the fcc Cu Σ5(210)[001] symmetric tilt grain boundary with substitutional Au (areal density of 1 Au per 0.14 nm² of interface, extension normal to the interface at 0 K, in-plane cell vectors frozen, 30-site bicrystal, minimum width 3.6 Å, interfaces 12 Å apart, strain relative to the Au-free bicrystal length, tensile stress positive) was studied in DFT (r2SCAN), where its normal stress (at 18% strain) equals 18.2 GPa and its normal stress (at 21% strain) equals 19.3 GPa.